First-principles data

scalar-relativistic Hartree-Fock predicts that an isolated pair of neutral N and Nb atoms (lowest electronic state found, relative to the separate atoms) (remark: not checked against measurements) has a pair potential V(r) at r = 0.45 Å of 819.4 eV, a pair potential V(r) at r = 0.5 Å of 610.1 eV, a pair potential V(r) at r = 0.6 Å of 352.5 eV, a pair potential V(r) at r = 0.7 Å of 204.3 eV, a pair potential V(r) at r = 0.8 Å of 116.1 eV and a pair potential V(r) at r = 0.9 Å of 65.63 eV.

scalar-relativistic Hartree-Fock gives a free pair of neutral krypton and platinum atoms (lowest state found, E(AB) − E(A) − E(B)) (remark: not checked against measurements) a pair potential V(r) at r = 0.35 Å of 9575.7 eV, a pair potential V(r) at r = 0.4 Å of 6599.3 eV, a pair potential V(r) at r = 0.45 Å of 4654.7 eV, a pair potential V(r) at r = 0.5 Å of 3308.0 eV, a pair potential V(r) at r = 0.6 Å of 1752.9 eV and a pair potential V(r) at r = 0.7 Å of 1009.5 eV.

scalar-relativistic Hartree-Fock predicts that an isolated pair of neutral Mg and Sn atoms (lowest electronic state found, relative to the separate atoms) (remark: not checked against measurements) has a pair potential V(r) at r = 0.5 Å of 1149.5 eV, a pair potential V(r) at r = 0.6 Å of 664.0 eV, a pair potential V(r) at r = 0.7 Å of 413.5 eV, a pair potential V(r) at r = 0.8 Å of 267.7 eV, a pair potential V(r) at r = 0.9 Å of 168.9 eV and a pair potential V(r) at r = 1 Å of 106.9 eV.

scalar-relativistic LDA gives a free pair of neutral sodium and silver atoms (lowest state found, E(AB) − E(A) − E(B)) (remark: not checked against measurements) a pair potential V(r) at r = 1.1 Å of 55.79 eV, a pair potential V(r) at r = 1.2 Å of 34.92 eV, a pair potential V(r) at r = 1.3 Å of 21.76 eV, a pair potential V(r) at r = 1.4 Å of 13.45 eV, a pair potential V(r) at r = 1.5 Å of 8.145 eV and a pair potential V(r) at r = 1.6 Å of 4.709 eV.

scalar-relativistic LDA gives a free pair of neutral phosphorus and antimony atoms (lowest state found, E(AB) − E(A) − E(B)) (remark: not checked against measurements; the basis may hold a barely bound electron too tightly) a pair potential V(r) at r = 0.4 Å of 2620.8 eV.

scalar-relativistic PBE0 gives a free pair of neutral beryllium and silicon atoms (lowest state found, E(AB) − E(A) − E(B)) (remark: not checked against measurements) a pair potential V(r) at r = 0.6 Å of 111.3 eV, a pair potential V(r) at r = 0.7 Å of 68.81 eV, a pair potential V(r) at r = 0.8 Å of 45.15 eV, a pair potential V(r) at r = 0.9 Å of 31.08 eV, a pair potential V(r) at r = 1 Å of 22.02 eV and a pair potential V(r) at r = 1.1 Å of 15.77 eV.

scalar-relativistic CCSD(T) predicts that a free pair of neutral neon and chlorine atoms (lowest state found, E(AB) − E(A) − E(B)) (remark: not checked against measurements) has a pair potential V(r) at r = 0.125 Å of 8775.3 eV, a pair potential V(r) at r = 0.15 Å of 6471.8 eV, a pair potential V(r) at r = 0.2 Å of 3814.8 eV, a pair potential V(r) at r = 0.25 Å of 2399.7 eV, a pair potential V(r) at r = 0.3 Å of 1595.1 eV and a pair potential V(r) at r = 0.4 Å of 819.8 eV.

scalar-relativistic PBE0 predicts that a free pair of neutral germanium and platinum atoms (lowest state found, E(AB) − E(A) − E(B)) (remark: not checked against measurements; lacks spin-orbit coupling, which matters here) has a pair potential V(r) at r = 1 Å of 194.4 eV, a pair potential V(r) at r = 1.1 Å of 121.2 eV, a pair potential V(r) at r = 1.2 Å of 74.38 eV, a pair potential V(r) at r = 1.3 Å of 44.50 eV, a pair potential V(r) at r = 1.4 Å of 25.60 eV and a pair potential V(r) at r = 1.5 Å of 13.61 eV.

scalar-relativistic MP2 predicts that a free pair of neutral rhodium and lead atoms (lowest state found, E(AB) − E(A) − E(B)) (remark: not checked against measurements) has a pair potential V(r) at r = 0.8 Å of 790.0 eV, a pair potential V(r) at r = 0.9 Å of 484.6 eV and a pair potential V(r) at r = 1 Å of 307.3 eV.

scalar-relativistic PBE0 predicts that a free pair of neutral nickel and rhenium atoms (lowest state found, E(AB) − E(A) − E(B)) (remark: not checked against measurements; lacks spin-orbit coupling, which matters here) has a pair potential V(r) at r = 1.6 Å of 5.357 eV, a pair potential V(r) at r = 1.8 Å of 0.548 eV and a pair potential V(r) at r = 2 Å of -1.069 eV.

scalar-relativistic r2SCAN gives an isolated pair of neutral Xe and Pt atoms (lowest electronic state found, relative to the separate atoms) (remark: not checked against measurements) a pair potential V(r) at r = 0.9 Å of 544.4 eV, a pair potential V(r) at r = 1 Å of 344.2 eV and a pair potential V(r) at r = 1.1 Å of 218.4 eV.

scalar-relativistic ωB97M-V predicts that an isolated pair of neutral Na and Y atoms (lowest electronic state found, relative to the separate atoms) (remark: not checked against measurements) has a pair potential V(r) at r = 1.8 Å of 5.215 eV, a pair potential V(r) at r = 2 Å of 2.871 eV, a pair potential V(r) at r = 2.2 Å of 1.649 eV, a pair potential V(r) at r = 2.4 Å of 0.961 eV, a pair potential V(r) at r = 2.6 Å of 0.553 eV and a pair potential V(r) at r = 2.8 Å of 0.147 eV.